Computed values

Task: estimate the DFT (r2SCAN) result for Cu4CaP2 (#166).
Answer: D(E) averaged from about 0.4 eV below to about 0.4 eV above EF 0.178 states/eV per atom

Task: estimate the hybrid DFT (HSE06) result for a neutral Bi vacancy in Y5Bi4S (I4/m) (30-atom cell).
Answer: D(E) averaged from about 0.4 eV below to about 0.4 eV above EF 0.281 states/eV per atom

Q: What does DFT (r2SCAN) give for an O_{N} center in Ga2Fe6N (#123) (1 of 4 replaced)?
A: The D(E) averaged from about 0.4 eV below to about 0.4 eV above EF is 0.557 states/eV per atom, the spin polarization near the Fermi level is -50.57 %, the total spin magnetic moment of the cell is 60.4 μ_B and the maximum site-projected spin moment is 2.820 μ_B.

Q: What does DFT (r2SCAN) give for Mn7FeAl8 (I4/mmm) (close pair) (remark: doubtful: the cells may be in different spin or electronic states, so their differences needn't come from the stated change)?
A: The D(E) averaged from about 0.4 eV below to about 0.4 eV above EF is 0.489 states/eV per atom, the spin polarization near the Fermi level is -21.94 % and the total spin magnetic moment of the cell is 41.6 μ_B.

Q: What does DFT-PBEsol give for an In_{Ga} center in GaCu2Mn (#123) (1 of 8 replaced)?
A: The D(E) averaged from about 0.4 eV below to about 0.4 eV above EF is 0.443 states/eV per atom, the total spin magnetic moment of the cell is 0.013 μ_B and the maximum site-projected spin moment is 2.908 μ_B.

Q: What does SOGGA give for Ti3Fe2O8 (#12)?
A: The D(E) averaged from about 0.4 eV below to about 0.4 eV above EF is 0.478 states/eV per atom, the spin polarization near the Fermi level is -97.08 % and the maximum site-projected spin moment is 3.582 μ_B.

Task: estimate the HISS result for Ge substituting for Sb in LaSn2Sb (P4/mmm) (1 in 8).
Answer: D(E) averaged from about 0.4 eV below to about 0.4 eV above EF 0.487 states/eV per atom

Task: estimate the optB88-vdW result for a Ga_{Ge}⁰ center in GaYGe (#156) (24-atom supercell).
Answer: D(E) averaged from about 0.4 eV below to about 0.4 eV above EF 0.211 states/eV per atom

Q: What does hybrid DFT (HSE06) give for a Pd_{Ag} center (next to 8 Ag and 4 Ga) in SnGaAg6 (#123) (1 of 24 replaced)?
A: The D(E) averaged from about 0.4 eV below to about 0.4 eV above EF is 0.258 states/eV per atom.

Q: What does hybrid DFT (HSE06) give for an Al_{Pt} center in PtSi2 (#225) (1 of 16 replaced)?
A: The D(E) averaged from about 0.4 eV below to about 0.4 eV above EF is 0.235 states/eV per atom.

Task: estimate the DFT-PBEsol result for hcp Fe (P63/mmc).
Answer: D(E) averaged from about 0.4 eV below to about 0.4 eV above EF 1.255 states/eV per atom

Task: estimate the DFT-PBEsol result for a Zn_{Ni}⁰ center (site 5 of 5) in ZnNi14Ta (#123) (32-atom supercell).
Answer: D(E) averaged from about 0.4 eV below to about 0.4 eV above EF 1.309 states/eV per atom, spin polarization near the Fermi level -34.18 %, total spin magnetic moment of the cell 8.232 μ_B and maximum site-projected spin moment 0.691 μ_B

Q: What does rev-vdW-DF2 give for a neutral Nb vacancy (6-fold site) in NbCo (P63/mmc) (36-atom cell)?
A: The D(E) averaged from about 0.4 eV below to about 0.4 eV above EF is 1.207 states/eV per atom.

Task: estimate the DFT (LDA) result for Al substituting for Ta in 2H-TaSe2 (P63/mmc) (1 in 8) (remark: doubtful: the cells may differ in a second way, such as a distortion that only some of them made, so their differences needn't come from the stated change).
Answer: D(E) averaged from about 0.4 eV below to about 0.4 eV above EF 0.601 states/eV per atom

Q: What does mBEEF give for Ni3PdCa2As4 (#115)?
A: The D(E) averaged from about 0.4 eV below to about 0.4 eV above EF is 0.536 states/eV per atom.

Task: estimate the rev-vdW-DF2 result for alpha-WP2.
Answer: D(E) averaged from about 0.4 eV below to about 0.4 eV above EF 0.333 states/eV per atom

Q: What does DFT (LDA) give for a Va_{Hf}⁰ center (5-fold site) in Hf2BN (#63) (32-atom supercell)?
A: The D(E) averaged from about 0.4 eV below to about 0.4 eV above EF is 0.262 states/eV per atom.

Task: estimate the mBEEF result for Cu3Ta4 (#191).
Answer: D(E) averaged from about 0.4 eV below to about 0.4 eV above EF 0.781 states/eV per atom

Q: What does HSE12s give for Al3Ni4Hf (#166)?
A: The D(E) averaged from about 0.4 eV below to about 0.4 eV above EF is 0.380 states/eV per atom.

Task: estimate the DFT-PBEsol result for O substituting for N in Fe7GaN2 (Fm-3m) (1 in 8).
Answer: D(E) averaged from about 0.4 eV below to about 0.4 eV above EF 1.121 states/eV per atom, spin polarization near the Fermi level -19.66 %, total spin magnetic moment of the cell 45.23 μ_B and maximum site-projected spin moment 2.975 μ_B

Q: What does DFT-PBEsol give for a Pd_{i}⁰ center in Ag15Pd (#187) (32-atom supercell)?
A: The D(E) averaged from about 0.4 eV below to about 0.4 eV above EF is 0.299 states/eV per atom.

Q: What does HISS give for a Va_{P}⁰ center in IrFeCaP2 (#119) (25-atom supercell)?
A: The D(E) averaged from about 0.4 eV below to about 0.4 eV above EF is 0.247 states/eV per atom.

Q: What does r2SCAN+rVV10 give for Y5CS5 (#12)?
A: The D(E) averaged from about 0.4 eV below to about 0.4 eV above EF is 0.199 states/eV per atom.

Task: estimate the DFT-PBEsol result for the (001) surface of PtY2 (#62) (8.7 Å thick layer).
Answer: D(E) averaged from about 0.4 eV below to about 0.4 eV above EF 0.999 states/eV per atom